Calculated properties

At the r2SCAN+U level, Cs3CeF6 in Fm-3m, no. 225 shows a calculated E_gap of 1.59 eV.

At the r2SCAN+U level, Cu4Te5O12Cl4 in P4/n, no. 85 shows an average volume per atom of 16.6 Å³/atom.

At the DFT (r2SCAN) level, Y3TeO7 in Cmcm, no. 63 shows an imaginary part of the interband dielectric function at 3 eV of 0.68 and an imaginary part of the interband dielectric function at 5 eV of 1.0.

At the DFT (r2SCAN) level, Ba2NiC2 in P-3m1, no. 164 shows a total magnetic moment per atom of 0.24 μB per atom.

According to DFT (r2SCAN), strontium aluminate in C2, no. 5 has a B/G of 1.82, a longitudinal acoustic velocity of 6.45 km/s, a speed of sound (transverse waves) of 3.63 km/s, a Debye sound velocity v_D of 4.04 km/s, a θ_D of 502 K and a minimum lattice thermal conductivity κ_min of 1.3 W m⁻¹ K⁻¹.

According to DFT (r2SCAN), YFe2P2 in I4/mmm has a 4d orbital population per Y atom (occupied states) of 2.3, a 3d orbital population per Fe atom (occupied states) of 7.1, an occupied Fe 3d band center relative to the Fermi level of -2.29 eV, a 3p orbital population per P atom (occupied states) of 3.6 and an occupied P 3p band center relative to the Fermi level of -5.21 eV.

At the r2SCAN+U+rVV10 level, InTiI4 in C2/m, no. 12 shows an antiferromagnetic ordering temperature of 8.5 K, a mean-field transition temperature T_MF of 41 K, a Weiss temperature of 35 K, a total magnon bandwidth W_mag of 45 meV and a speed of the fastest magnons of 3.0 km/s.

At the DFT (r2SCAN) level, CaLaPdSn2 in C2/m, no. 12 shows an average volume per atom of 26.9 Å³/atom.